Formula & System & Theory & Bader atomic charge q(O) in the electronic ground state [e] & Bader charge of O with the core hole (hole charge included) [e] \\
\hline
hydroxylated monoclinic HfO2(-111), with 2.3 terminal OH and 2.3 bridging OH per nm² & surface O atom (bonded to 3 Hf, and to B of the adsorbate; 1.1 Å below the adsorbate-free surface's top heavy atom) beside intact adsorbed BH3, coverage 0.76 per nm² & r2SCAN on r2SCAN+rVV10 geometries & -1.46 & -0.89 \\